Calculated properties

Cs2TeI6 (cesium tellurium iodide) (Fm-3m, cubic) by vdW-DF-cx → lattice constant a 11.621 Å; vs expt.: a = 11.72 Å (cubic)
Eu2W3O12 (europium(III) tungstate) (C2/c, monoclinic) by HSEsol → calculated band gap 3.43 eV